Simulation summary

We ran r2SCAN+rVV10 on an MFM capacitor at V = 0 (film: Pca21 Hf0.5Zr0.5O2 (001), both electrodes: Rh (110)) (8 cation planes thick, ordered alloy, fcc Rh strained to fit the film, abrupt single-domain model, polarization counted from cubic fluorite, polarized from bottom to top, with one O moved from the film's outermost layer into the electrode at the bottom interface, one per 79 Å², neutral cell, planes counted from the interface that the polarization points away from) (remark: not checked against measurements; the moved atom left the layer that it was put in) and found that its mean cation Bader charge in cation plane 7 is 2.67 e and its mean cation Bader charge in cation plane 8 is 2.44 e.

When a wurtzite-phase Al0.67Sc0.33N(0001) layer between two platinum (111) contacts held at the same potential (8 cation planes thick, ordered alloy with zigzag chains of the rarer cation, at +2% biaxial strain, fcc Pt strained to fit the film, abrupt single-domain model, planes counted from the interface that the polarization points away from) is calculated with r2SCAN+rVV10 (remark: not checked against measurements), the mean cation Bader charge in cation plane 7 is 2.23 e and the mean cation Bader charge in cation plane 8 is 2.19 e.

When a shorted SrVO3(001)/BaTiO3(001)/SrVO3(001) MFM stack (tetragonal P4mm ferroelectric, VO2 electrode termination) (17 cation planes thick, ending in BaO, cubic perovskite SrVO3 strained to fit the film, abrupt single-domain model, planes counted from the interface that the polarization points away from) is calculated with r2SCAN+rVV10 (remark: not checked against measurements), the mean cation Bader charge in cation plane 7 is 1.56 e, the mean cation Bader charge in cation plane 8 is 2.30 e, the mean cation Bader charge in cation plane 9 is 1.56 e, the mean cation Bader charge in cation plane 10 is 2.30 e, the mean cation Bader charge in cation plane 11 is 1.56 e and the mean cation Bader charge in cation plane 12 is 2.30 e.

We ran r2SCAN+rVV10 on a short-circuited capacitor of tetragonal P4mm KNbO3(001) with Co-terminated CoAl(001) electrodes (tFE = 17 cation layers, NbO2-terminated, CoAl (CsCl type) strained to the FE lattice, sharp interfaces, single domain, layer index starting at the interface at the tail of P) (remark: not checked against measurements) and found that its mean cation Bader charge in cation plane 7 is 2.87 e, its mean cation Bader charge in cation plane 8 is 0.83 e, its mean cation Bader charge in cation plane 9 is 2.87 e, its mean cation Bader charge in cation plane 10 is 0.83 e, its mean cation Bader charge in cation plane 11 is 2.87 e and its mean cation Bader charge in cation plane 12 is 0.83 e.